DFT results

CNSc<sub>4</sub> (P2/m, No. 10) by r2SCAN -> electrons per atom (filled shells, Sc 3d) 1.7, band centre from the Fermi level (filled shells, Sc 3d) -2.05 eV, electrons per atom (filled shells, C 2p) 3.5, band centre from the Fermi level (filled shells, C 2p) -2.49 eV, electrons per atom (filled shells, N 2p) 4.3, band centre from the Fermi level (filled shells, N 2p) -4.10 eV
BiCs<sub>2</sub>SbSr<sub>2</sub> (P4mm, No. 99) by r²SCAN+rVV10 -> electrons per atom (filled shells, Cs 5p) 6.0, band centre from the valence band top (filled shells, Cs 5p) -9.36 eV, electrons per atom (filled shells, Bi 6s) 1.8, band centre from the valence band top (filled shells, Bi 6s) -9.06 eV, electrons per atom (filled shells, Bi 6p) 4.9, band centre from the valence band top (filled shells, Bi 6p) -0.46 eV
HfMgSc<sub>2</sub> (R3m, No. 160) by r2SCAN -> electrons per atom (filled shells, Sc 3d) 1.9, band centre from the Fermi level (filled shells, Sc 3d) -0.97 eV, electrons per atom (filled shells, Hf 5d) 3.1, band centre from the Fermi level (filled shells, Hf 5d) -1.25 eV
BiRu<sub>2</sub>Y<sub>6</sub> (Immm, No. 71) by r2SCAN -> electrons per atom (filled shells, Bi 6p) 3.7, band centre from the Fermi level (filled shells, Bi 6p) -3.16 eV
Al<sub>2</sub>CuGa (Cmcm, No. 63) by r2SCAN -> electrons per atom (filled shells, Cu 3d) 9.7, band centre from the Fermi level (filled shells, Cu 3d) -4.32 eV, electrons per atom (filled shells, Ga 4s) 1.3, band centre from the Fermi level (filled shells, Ga 4s) -5.57 eV, electrons per atom (filled shells, Ga 4p) 1.9, band centre from the Fermi level (filled shells, Ga 4p) -4.29 eV
Ce<sub>2</sub>Ge<sub>5</sub>Ru<sub>3</sub> (Ibam, No. 72) by r2SCAN -> electrons per atom (filled shells, Ce 5d) 2.3, band centre from the Fermi level (filled shells, Ce 5d) -2.88 eV, electrons per atom (filled shells, Ce 4f) 1.1, band centre from the Fermi level (filled shells, Ce 4f) -0.41 eV, electrons per atom (filled shells, Ru 4d) 7.4, band centre from the Fermi level (filled shells, Ru 4d) -2.45 eV
La4RhPd3 (Pmm2) by r2SCAN -> electrons per atom (filled shells, La 5d) 2.1, band centre from the Fermi level (filled shells, La 5d) -2.21 eV, electrons per atom (filled shells, La 4f) 0.2, band centre from the Fermi level (filled shells, La 4f) -2.21 eV, electrons per atom (filled shells, Rh 4d) 8.4, band centre from the Fermi level (filled shells, Rh 4d) -2.32 eV
NiSn<sub>2</sub> (Cmce, No. 64) by r2SCAN -> electrons per atom (filled shells, Ni 3d) 8.9, band centre from the Fermi level (filled shells, Ni 3d) -2.20 eV, electrons per atom (filled shells, Sn 5s) 1.5, band centre from the Fermi level (filled shells, Sn 5s) -7.64 eV, electrons per atom (filled shells, Sn 5p) 2.6, band centre from the Fermi level (filled shells, Sn 5p) -4.02 eV